formula & symmetry & case & theory & remark & result \\
\hline
CoSbS$_3$ & Pnma & S vacancy, Wyckoff position 4c at (0.28, 0.25, 0.21) & r2SCAN with HSE06 band edges & further charges may be stable & number of unpaired electrons per defect of charge 0 0.00; number of unpaired electrons per defect of charge -1 1 \\
Al2SbAs & P-4m2 & Al vacancy & r2SCAN+rVV10 with HSE06 band edges & further charges may be stable & number of unpaired electrons per defect of charge +1 0.00; number of unpaired electrons per defect of charge 0 1; number of unpaired electrons per defect of charge -1 0.00; number of unpaired electrons per defect of charge -2 1 \\
MgZn2Se3 & Cc & interstitial Se & r2SCAN with HSE06 band edges & further charges may be stable & number of unpaired electrons per defect of charge +1 1; number of unpaired electrons per defect of charge 0 0.00; number of unpaired electrons per defect of charge -2 0.00 \\
ErNaO$_2$ & C2/c & substitutional Mg impurity at the Na site, atomic position 4e: 0, 0.82, 0.25 & r2SCAN with HSE06 band edges & further charges may be stable & number of unpaired electrons per defect of charge +1 0.00; number of unpaired electrons per defect of charge 0 1 \\
Ga2TeS4 & I4/m & S vacancy & r2SCAN+rVV10 with HSE06 band edges & - & number of unpaired electrons per defect of charge +2 0.00; number of unpaired electrons per defect of charge 0 0.00; number of unpaired electrons per defect of charge -1 1 \\
CaMg2As2 & P-3m1 & O on As's site & r2SCAN with HSE06 band edges & - & number of unpaired electrons per defect of charge +1 0.00; number of unpaired electrons per defect of charge 0 1; number of unpaired electrons per defect of charge -1 0.00 \\
Mg3WO6 & R-3 & W vacancy, site 3b at 0 0 0.5 & r2SCAN with HSE06 band edges & - & number of unpaired electrons per defect of charge -4 2; number of unpaired electrons per defect of charge -5 1; number of unpaired electrons per defect of charge -6 0.00 \\
In(SeO3)(OH) & P-1 & F_O, site multiplicity 2, Wyckoff letter i, coordinates 0.35, 0.88, 0.31 & r2SCAN with HSE06 band edges & further charges may be stable & number of unpaired electrons per defect of charge +1 0.00; number of unpaired electrons per defect of charge 0 1; number of unpaired electrons per defect of charge -1 0.00 \\
zinc-blende GeSi & - & substitutional Ba impurity at the Ge site & r2SCAN with HSE06 band edges & further charges may be stable & number of unpaired electrons per defect of charge 0 0.00; number of unpaired electrons per defect of charge -1 1; number of unpaired electrons per defect of charge -2 0.00 \\
cubic Hf$_3$N$_4$ & - & N vacancy & r2SCAN with HSE06 band edges & further charges may be stable & number of unpaired electrons per defect of charge +3 0.00; number of unpaired electrons per defect of charge +2 1; number of unpaired electrons per defect of charge +1 0.00 \\
CuGa2AsSe2 & I-4m2 & Cu on Ga's site & r2SCAN with HSE06 band edges & further charges may be stable & number of unpaired electrons per defect of charge 0 0.00; number of unpaired electrons per defect of charge -1 1; number of unpaired electrons per defect of charge -2 0.00 \\
cubic In$_2$ZnS$_4$ & Fd$\bar{3}$m & In vacancy & r2SCAN with HSE06 band edges & further charges may be stable & number of unpaired electrons per defect of charge +3 0.00; number of unpaired electrons per defect of charge +2 1; number of unpaired electrons per defect of charge +1 0.00; number of unpaired electrons per defect of charge -1 0.00; number of unpaired electrons per defect of charge -3 0.00 \\
luzonite AlGa$_3$As$_4$ & - & As-on-Al antisite & r2SCAN with HSE06 band edges & - & number of unpaired electrons per defect of charge +2 0.00; number of unpaired electrons per defect of charge +1 1; number of unpaired electrons per defect of charge 0 0.00 \\
Sr3AlSb3 & Cmce & La on Sr's site, site 16g at 0.18 0.2 0.87 & r2SCAN+rVV10 with HSE06 band edges & further charges may be stable & number of unpaired electrons per defect of charge +1 0.00; number of unpaired electrons per defect of charge 0 1 \\
CdZnTe2 & Cm & Te on Cd's site, site 2a at 0 0 0 & r2SCAN+rVV10 with HSE06 band edges & further charges may be stable & number of unpaired electrons per defect of charge +2 0.00; number of unpaired electrons per defect of charge +1 1; number of unpaired electrons per defect of charge 0 0.00; number of unpaired electrons per defect of charge -2 0.00 \\
GeAs$_2$O$_4$ & P2$_1$/c & Ge-on-As antisite, atomic position 4e: 0.27, 0.59, 0.71 & r2SCAN with HSE06 band edges & further charges may be stable & number of unpaired electrons per defect of charge 0 1; number of unpaired electrons per defect of charge -1 0.00 \\